{"compound": "amorphous Al2O3 with 7.2×10¹⁴ OH/cm²", "system": "reaction O-H* + MoO2Cl2 → O-MoO2Cl* + HCl at a full inhibitor layer of chlorotrimethylsilane (bound by SiMe3Cl + H* → SiC3H9* + HCl; 2.7 per nm²), less one molecule per cell,, 1.11 nm² cell", "method": "HSE06-D3(BJ)//r2SCAN+rVV10", "remark": "not checked against measurements; one patch of a glass that a learned potential made; the slab has a lower form", "ΔE‡ relative to the separated reactants [eV]": -0.22, "activation energy from the adsorbed state [eV]": 0.99, "reaction energy from the separated reactants to the adsorbed products [eV]": -0.90, "overall reaction energy, separated reactants to separated products [eV]": -0.49}
{"compound": "ZnO (wurtzite), Ca content 4.17% of cation sites", "system": "stress-free, one quasi-random Zn46Ca2O48 cell, single domain", "method": "DFT (r2SCAN)", "remark": "not checked against measurements", "piezoelectric coefficient e33 [C/m²]": 1.32, "piezoelectric coefficient e31 [C/m²]": -0.63, "piezoelectric coefficient e15 [C/m²]": -0.49, "e31,f piezoelectric coefficient of a substrate-clamped film [C/m²]": -1.36}
{"compound": "RuAl (ruthenium monoaluminide)", "space_group": "Pm-3m", "system": "randomly placed Cu atoms on Ru sites, 11.8 per 100 lattice sites, or 24% of the Ru sites", "method": "DFT-PBEsol", "RMS atomic displacement from lattice sites [Å]": 0.07, "largest principal strain against the perfect crystal at equal volume (in any cell, uncertain by up to 2 points) [%]": 0.5}
{"compound": "a free-standing (112) film of 6 cation layers cut from anatase (I41/amd) TiO2", "system": "at +2% biaxial strain, bare", "method": "r2SCAN+rVV10", "remark": "not checked against measurements", "avg. bond length of surface O (CN = 2) [Å]": 1.85, "average Bader charge of 2-fold coordinated surface O [e]": -1.08, "avg. bond length of surface O (CN = 3) [Å]": 1.96, "average Bader charge of 3-fold coordinated surface O [e]": -1.15}